## ScInGa2N4 (R-3m), +2.4% biaxial strain in the (0001) plane
PBEsol results
strain energy: 17.22 meV per atom
average in-plane normal stress (+ tensile, − compressive): 10.49 GPa

## BeCd3S4 (P-43m), -0.5% biaxial strain in the (001) plane
BLYP+D3(BJ) results
strain energy: 0.228 meV per atom
average in-plane normal stress (+ tensile, − compressive): -0.337 GPa

## LaSc4 (I4/mmm), +1.2% uniaxial strain along [001]
SevenNet-l3i5 (machine-learned potential) results
strain energy: 0.549 meV per atom
σ (uniaxial, tension positive): 0.562 GPa

## TiGeO4 (I-4m2), -2.4% biaxial strain in the (110) plane
PBEsol results
strain energy: 10.28 meV per atom
average in-plane normal stress (+ tensile, − compressive): -6.297 GPa

## Al2PAsO8 (Cmmm), +3.6% shear strain between [001] and [100]
LDA results
strain energy: 8.149 meV per atom
shearing stress (τ): 8.654 GPa

## PdAl2 (Fm-3m), +1.2% biaxial strain in the (001) plane
PET-MAD-S 1.6 (machine-learned potential) results
strain energy: 1.883 meV per atom
average in-plane normal stress (+ tensile, − compressive): 1.513 GPa

## beta-InSe (P63/mmc), +0.5% uniaxial strain along [11-20]
PET-OMAD-S+D3(BJ) (machine-learned potential) results
strain energy: 0.086 meV per atom
σ (uniaxial, tension positive): 0.234 GPa

## zinc-blende gallium nitride (F-43m), -1.6% biaxial strain in the (001) plane
WC results
strain energy: 5.217 meV per atom
average in-plane normal stress (+ tensile, − compressive): -4.209 GPa

## Ta4CoSi (I422), -0.8% uniaxial strain along [110]
PET-OMat-S (machine-learned potential) results
strain energy: 0.781 meV per atom
σ (uniaxial, tension positive): -1.965 GPa

## Ag2Ga2S3Te (C2), -3% biaxial strain in the (001) plane
r2SCAN results
strain energy: 9.062 meV per atom
average in-plane normal stress (+ tensile, − compressive): -2.046 GPa

## Na2AgCl3 (Immm), +1% biaxial strain in the (001) plane
PBEsol results
strain energy: 0.671 meV per atom
average in-plane normal stress (+ tensile, − compressive): 0.501 GPa

## indium monosulfide (InS) (Pnnm), +1% biaxial strain in the (100) plane, other dimensions held
optB88-vdW results
strain energy: 1.703 meV per atom
average in-plane normal stress (+ tensile, − compressive): 1.054 GPa

## Ag2SiSe3 (P21/c), -3.6% uniaxial strain along [010], other dimensions held
r2SCAN results
strain energy: 6.671 meV per atom
σ (uniaxial, tension positive): -2.564 GPa

## In4GaP3Sb2 (R3m), +1.6% biaxial strain in the (11-20) plane, other dimensions held
SOGGA results
strain energy: 5.595 meV per atom
average in-plane normal stress (+ tensile, − compressive): 2.014 GPa

## zinc oxide (ZnO), +2.4% biaxial strain in the (10-10) plane
r2SCAN results
strain energy: 8.205 meV per atom
average in-plane normal stress (+ tensile, − compressive): 4.675 GPa

## SrAgSCl (P4/nmm), -2.4% uniaxial strain along [001]
PBEsol results
strain energy: 1.678 meV per atom
σ (uniaxial, tension positive): -0.991 GPa

## h-boron nitride, +1.2% biaxial strain in the (0001) plane
LDA results
strain energy: 7.932 meV per atom
average in-plane normal stress (+ tensile, − compressive): 13.19 GPa

## silicon carbide (SiC) (P3m1), +3% uniaxial strain along [11-20]
AM05 results
strain energy: 12.68 meV per atom
σ (uniaxial, tension positive): 12.92 GPa

## chalcopyrite copper gallium telluride, +3% uniaxial strain along [110]
r²SCAN+SOC results
strain energy: 5.423 meV per atom
σ (uniaxial, tension positive): 2.083 GPa

## Ba2Cu2Cd2S5 (C2/m), +2% uniaxial strain along [001], other dimensions held
r²SCAN+rVV10 results
strain energy: 2.157 meV per atom
σ (uniaxial, tension positive): 1.456 GPa

## AgIn3Sb2Te2 (P-4m2), +3% biaxial strain in the (001) plane
HISS+SOC results
strain energy: 10.74 meV per atom
average in-plane normal stress (+ tensile, − compressive): 1.671 GPa

## CsTlO2 (R-3m), -2.25% biaxial strain in the (0001) plane
SevenNet-0 (machine-learned potential) results
strain energy: 8.347 meV per atom
average in-plane normal stress (+ tensile, − compressive): -3.236 GPa

## wurtz-stannite MgCu2SiSe4, -2.4% uniaxial strain along [010]
PBEsol results
strain energy: 2.524 meV per atom
σ (uniaxial, tension positive): -1.542 GPa

## CdZn2HgSeTe3 (Cm), +1% biaxial strain in the (001) plane
PET-OMAD-S+D3(BJ) (machine-learned potential) results
strain energy: 0.808 meV per atom
average in-plane normal stress (+ tensile, − compressive): 0.448 GPa